| Compound | Space group | System | Theory | Remark | Result |
|---|---|---|---|---|---|
| thin melt-quenched Ru film on MnP-structured NiSi(010) | - | surface cell of 114 Å², layer of 30 atoms/nm², ensemble average over 2 samples | r²SCAN | not checked against measurements; a learned potential made the layer; so thin a layer can crystallize, which makes the result depend on the cell | k∥-conserving fraction of electron reflection 0.39; proportion of electrons scattered into another band on reflection 0.60 |
| a 3-atom Ru cluster on bare rutile TiO2(110) | - | lowest form found, unreacted with the surface | GGA-PBEsol | the same calculation in r2SCAN+rVV10 missed its lab check; depends on the slab's thickness | Eb/n relative to isolated adatoms (positive = attractive) 1.33 eV; adatom detachment energy (one atom, final state an isolated adatom) 1.52 eV; E_f/atom, referenced to the bulk metal 3.13 eV; energy released per atom on forming the adsorbed cluster from free gas-phase atoms (positive if exothermic) 4.64 eV |
| breakdown of COOH already adsorbed on cobalt (0001) into CO* and OH* | - | - | rev-vdW-DF2 | not checked against measurements | ΔE of reaction with adsorbates at infinite separation -1.04 eV |
| the reaction AlFI3* → AlFI2* + I* on Al/Rh-terminated RhAl(110) | - | - | harmonic transition-state theory on r2SCAN+rVV10//rev-vdW-DF2 | the same calculation in rev-vdW-DF2 missed its lab check on barriers; a bond is so stretched that an adsorbate may be little more than its pieces; the barrier may be too low, as DFT didn't follow the whole path | common logarithm of the rate constant of the back reaction in s⁻¹ per site, at 300 °C and unit coverages 5.1 |
| CaRu₂Ge₂ | I4/mmm, no. 139 | relaxed using the r2SCAN functional | LAK + Boltzmann transport with a constant mean free path | not checked against measurements | orbital magnetoresistance with the field perpendicular to the current (three-axis average, field × mean free path = 100 T nm) 1.4 %; orbital magnetoresistance with the field perpendicular to the current (three-axis average, field × mean free path = 1000 T nm) 50 %; longitudinal Lorentz-force magnetoresistance Δρ/ρ0 (three-axis mean, B × mean free path = 100 T nm) 0.60 %; longitudinal Lorentz-force magnetoresistance Δρ/ρ0 (three-axis mean, B × mean free path = 1000 T nm) 9.3 % |
| CH₂CHOH/Ru(0001) | - | - | detailed balance with unit sticking on r2SCAN+rVV10//rev-vdW-DF2 | the same calculation in rev-vdW-DF2 missed its lab check on binding energies | common logarithm of the desorption rate coefficient k_des in s⁻¹ at 200 °C -1.5; common logarithm of the desorption rate coefficient k_des in s⁻¹ at 300 °C 1.9; common logarithm of the desorption rate coefficient k_des in s⁻¹ at 400 °C 4.2 |
| reaction MoF5* + Si* → MoF4* + SiF* on Si-terminated hexagonal MoSi2(10-11) | - | - | harmonic transition-state theory on RPBE//rev-vdW-DF2 | the surface itself rearranges; further bonds break past the saddle | log10 of the forward rate constant in s⁻¹ at 200 °C, per site at unit coverages 2.9; log10 of the forward rate constant in s⁻¹ at 300 °C, per site at unit coverages 4.7; log10 of the forward rate constant in s⁻¹ at 400 °C, per site at unit coverages 6.0; common logarithm of the rate constant of the back reaction in s⁻¹ per site, at 300 °C and unit coverages -1.6 |
| gas-phase dissociation isoprene → CH3CCH2 + C2H3 | - | parent molecule: 2-methyl-1,3-butadiene | r2SCAN-D4//ωB97X-D3(BJ) | not checked against measurements | bond dissociation energy at 0 K 4.44 eV |
| gaseous BCl3 | - | 10 Pa in a N₂ background of 100 Pa | unimolecular rate theory on CCSD(T)//PBE0-D3(BJ) | the same calculation in ωB97M-V missed its lab check on main-group rates | log10 of an upper bound on the total one-step unimolecular decomposition rate in s⁻¹ at 100 °C -54.1; log10 of an upper bound on the total one-step unimolecular decomposition rate in s⁻¹ at 200 °C -40.0; log10 of an upper bound on the total one-step unimolecular decomposition rate in s⁻¹ at 300 °C -30.8; log10 of an upper bound on the total one-step unimolecular decomposition rate in s⁻¹ at 400 °C -24.4 |
| SiO₂(101) (α-cristobalite, 4.9 single silanols/nm²) | - | band of the O-C stretch of CH3 bonded to O (the 2nd highest in wavenumber of 3 such; one mode per cell) at the reacting site after the step O-H* + Hf(OMe)4 → O-Hf(OMe)3* + MeOH, computational cell 1.6 nm² in area | rev-vdW-DF2 | not checked against measurements; the product may have lower forms | IR intensity per cell with the field normal to the surface 40 km/mol |
| sinoite (disilicon dinitride oxide) | - | Cu atom occupying a Si lattice site, charge -2, spin 1/2, about C1 symmetry, nucleus: Cu with 1 O at 1.85 Å and 3 N at 1.89 to 2.02 Å, part of the defect and with the most spin | r2SCAN on HSE06 geometries | not checked against measurements | ⁶³Cu NQCC (eQV_zz/h) 87.4 MHz |
| V_O near the GeO₂/Ge(001) interface | - | 0.6 Å into the amorphous GeO2 from interface 1, total charge 0, reaction: Ge-Ge + HF → Ge-F + H-Ge | r2SCAN+rVV10 | one path at one site in one model; the bonds that change differ from those named; may include a change elsewhere in the stack; the products have a lower arrangement; not checked against measurements | final-state energy on the reaction path, measured from the unreacted neutral site and isolated HF -1.27 eV |
| amorphous In-Ga-O with In:Ga = 1:2 | - | In atom (neighbours O at 2.07, 2.08, 2.12, 2.14 and 2.39 Å; nearest metal Ga at 3.14 Å; 5.3 Å from the defect) at an O vacancy (charge +1; the missing O was bonded to 1 In and 2 Ga; nearest metals Ga at 1.7 Å, In at 1.9 Å, Ga at 2.3 Å, In at 2.7 Å and Ga at 3.5 Å) | r²SCAN | not checked against measurements; a learned potential made the glass; this method's Ga and In couplings were 30 to 70% too small in two measured radicals; the isotropic part lacks core polarization; this form is never the stable one in HSE06 | ¹¹⁵In hyperfine tensor average (Axx + Ayy + Azz)/3 70.2 MHz; smallest-magnitude eigenvalue of the In-115 hyperfine matrix 68.9 MHz; ¹¹⁵In HFCC (intermediate-magnitude principal component) 69.2 MHz; principal hyperfine parameter Aii of ¹¹⁵In (largest in magnitude) 72.4 MHz |
| zincite (zinc oxide) | - | Ag atom occupying a Zn lattice site, charge 0, spin 1/2, about C3v symmetry, nucleus: O with 3 Zn at 1.93 to 1.95 Å and 1 Ag at 2.21 Å, 2.21 Å from the atom with the most spin, mean of 3 alike | PBEsol on HSE06 geometries | - | ¹⁷O isotropic hyperfine coupling constant -5.04 MHz; anisotropic ¹⁷O hyperfine coupling constant b (A∥ = a + 2b) -9.68 MHz; eQV_zz/h at the ¹⁷O nucleus 1.10 MHz; atomic spin population (Voronoi partitioning) 0.071 electrons |
| alpha-germanium | - | substitutional As atom, ground-state configuration in each charge state | HSE | - | relaxation volume in charge state +1 with the Fermi level at the valence band maximum 2.2 Å3; defect relaxation volume in charge state +1 at EF = E_CBM 10.3 Å3; biaxial strain coefficient of the formation energy ((001) plane, tensile strain positive) in charge state +1, Fermi energy at the valence-band maximum -13 meV/%; formation energy strain slope, uniaxial tension ∥ [110], q = +1, EF − E_VBM = 0 -6 meV/% |
| amorphous In-Ga-O with In:Ga = 3:1 | - | O atom (bonded to 4 In; 3.64 Å from the defect) at an O vacancy (charge +2; the missing O was bonded to 4 In and 1 Ga; nearest metals Ga at 2.2 Å, In at 2.2 Å, In at 2.4 Å, In at 2.5 Å and In at 2.6 Å) | LAK on r2SCAN geometries | such values missed their lab check; a learned potential made the glass; includes a lasting rearrangement of the glass | ¹⁷O QCC (C_Q) 2.69 MHz |